Computed values

1. triclinic C₆H₂Cl₃NO₂ (space group No. 2): r²SCAN+rVV10 calculated band-gap energy 2.65 eV
2. Li2Cu4S3 (space group C2/m): r2SCAN atomic volume 15.3 Å^3/atom
3. cubic RuV₂Ta (space group No. 216): r2SCAN calculated band-gap energy 0.00 eV
4. Pa(BH4)3 (space group Fm-3c): r2SCAN CBM effective mass 1.40 m_0
5. tetragonal Sc₃GeN (space group No. 127): r2SCAN average partial charge on scandium by Bader partitioning 1.48 e, average partial charge on germanium by Bader partitioning -2.39 e, average partial charge on nitrogen by Bader partitioning -2.06 e
6. Sr2Au4GeSi3 (space group P-4m2): r2SCAN C_abs/V of a small sphere in water (400–700 nm) 23 μm²/μm³, C_abs/V of a small sphere in water (700–1350 nm) 6.0 μm²/μm³
7. Ni2RuIr (space group I-4m2): r2SCAN elastic modulus c11 411 GPa, elastic modulus c12 250 GPa, elastic modulus c13 222 GPa, elastic modulus c33 473 GPa, elastic modulus c44 191 GPa, elastic modulus c66 215 GPa
8. La2YCu2 (space group P4/mbm): r2SCAN E_form -0.09 eV per atom
9. Cu3MnSe2S2 (space group Cmm2): r2SCAN CBM effective mass 2.70 m_0
10. tetragonal IrFeLaGe₂ (space group No. 119): r2SCAN largest on-site spin moment (sphere-integrated) 2.90 Bohr magnetons
11. monoclinic NpBa₂K₂O₆ (space group No. 12): r²SCAN+U abs(m_spin) on Np (SOC) 0.98 Bohr magnetons, net spin moment with SOC 0.95 μB per formula unit
12. rhombohedral IrCo₃Sb₁₂ (space group No. 148): r2SCAN ΔE(VB1–VB2) 0.76 eV
13. hexagonal Ru₂Ba₅O₉Br₂ (space group No. 194): r²SCAN shifted to the HSE06 gap refractive index in the long-wavelength limit 1.99, electronic contribution to the dielectric constant 3.96, real refractive index (589 nm) 2.08, optical anisotropy Δn in the long-wavelength limit 0.015, birefringence at 589 nm 0.018, Abbe's number 12
14. rhombohedral Sc₂Te₃ (space group No. 166): r²SCAN+rVV10 elastic modulus c11 78.5 GPa, elastic modulus c12 19.1 GPa, elastic modulus c13 12.5 GPa, elastic modulus c33 41.6 GPa, elastic modulus c44 12.9 GPa, elastic modulus c14 -3.1 GPa
15. high-temperature PbTl₃Br₅: r²SCAN+rVV10 CBM effective mass 0.90 m_0
16. tetragonal Sn₂TlBr₅ (space group No. 140): HSE06 calculated band-gap energy 2.99 eV
17. monoclinic Ta₂Zr₄Ge₃C₃ (space group No. 15): r2SCAN ħω_p 3.97 eV, rms Fermi velocity ⟨v_F²⟩^(1/2) 4.87 ×10⁵ m/s, ρλ 16.3 ×10⁻¹⁶ Ω m², minimum plasma energy ħω_p 2.74 eV, plasma frequency along the direction where it is highest 4.52 eV, ρλ product along the best axis 12.9 ×10⁻¹⁶ Ω m²
18. Ba3Zn (space group Cmcm): r²SCAN+rVV10 principal component of the electric field gradient at the zinc site -1.94 ×10²¹ V/m², Zn-site field-gradient asymmetry parameter 0.62, absolute value of the nuclear quadrupole coupling constant of zinc 5.72 MHz, highest pure quadrupole resonance frequency of zinc 1.61 MHz
19. orthorhombic Cu₂Ca₂Si₃ (space group No. 63): r2SCAN Ca 3d projected DOS at the Fermi level (states/eV per Ca atom) 0.27, Cu 3d projected DOS at the Fermi level (states/eV per Cu atom) 0.13, Si 3p projected DOS at the Fermi level (states/eV per Si atom) 0.33
20. rock-salt ThP: r2SCAN interband contribution to ε2 at 0.5 eV 17, interband contribution to ε2 at 0.75 eV 8.2, interband contribution to ε2 at 1 eV 4.1, interband contribution to ε2 at 1.25 eV 2.4, interband contribution to ε2 at 1.5 eV 2.0, interband contribution to ε2 at 2 eV 2.6
21. Zr2TaMo (space group P4mm): r2SCAN reflectance at a wavelength of 450 nm 54 %, reflectance at a wavelength of 550 nm 56 %, reflectance at a wavelength of 633 nm 56 %, reflectance at a wavelength of 650 nm 55 %
22. hexagonal Al₃Ru₂NiU₃ (space group No. 189): r2SCAN (remark: metallic, and in good metals electrons carry most of the heat) Pugh's ratio B/G 2.42, compressional wave velocity 4.37 km/s, transverse speed of sound 2.26 km/s, average sound velocity 2.53 km/s, θD 286 K, minimum phonon thermal conductivity 0.72 W/m-K
23. cubic ZnCuPdNi (space group No. 216): r2SCAN mean atoms-in-molecules (AIM) basin volume for Ni 11.9 Å³, mean atoms-in-molecules (AIM) basin volume for Pd 15.8 Å³, mean atoms-in-molecules (AIM) basin volume for Cu 11.1 Å³, mean atoms-in-molecules (AIM) basin volume for Zn 10.9 Å³
24. trigonal AgRbSeCl₆ (space group No. 149): r²SCAN+rVV10 basal-plane hole effective mass 11 m_0, hole mass parallel to the c-axis 30 m_0